Computed values

Q: What does r2SCAN on r2SCAN+rVV10 geometries give for a C atom (in C3H9Si; bonded to 3 H and Si; one of 3 alike) of the adsorbed product of the step SiMe3(NMe2) → SiMe3* + NMe2* on clean TiN(100) surface (adsorbed at a surface density of 0.86 × 10¹⁴ per cm²) (remark: the product may have lower forms; the hole is probably overscreened in this small cell)?
A: The atoms-in-molecules (AIM) charge on C with the core vacancy present and its charge counted is -1.46 e and the extra electrons in the adsorbate's Bader volumes with the core hole relative to the ground state (overestimate of charge transfer) is 0.53.

Task: estimate the r2SCAN on r2SCAN+rVV10 geometries result for a C atom (in C5H5; bonded to H and 2 C) of the adsorbed product of the step RuCp2 → Ru(C5H5)* + C5H5* on pristine copper (111) substrate (adsorbed at a surface density of 1.14 × 10¹⁴ per cm²) (remark: the product may have lower forms).
Answer: C Bader charge (ground state) -0.18 e, atoms-in-molecules (AIM) charge on C with the core vacancy present and its charge counted -1.23 e and extra electrons in the adsorbate's Bader volumes with the core hole relative to the ground state (overestimate of charge transfer) 0.73